heavily Pb-doped 4H-SiC (P6_3mc) with 2.78% substitution on the C sublattice (1.3×10²¹ cm⁻³) (charge-neutral periodic doping, hexagonal site bonded to 4 silicon atoms, cell fixed to the undoped r2SCAN lattice, dopant site symmetry 3m, no spin-orbit interaction) was studied in r²SCAN (remark: not checked against measurements; another form is close in energy, and other methods may prefer it), where its calculated mean energy of the Pb p level in the gap (above the valence band edge) equals 1.07 eV, its calculated bottom of the Pb p level in the gap (above the valence band edge) equals 0.50 eV, its calculated top of the Pb p level in the gap (above the valence band edge) equals 1.76 eV, its filling of the Pb p level in the gap equals 100 % and its share on Pb of the Pb p level in the gap equals 32 %.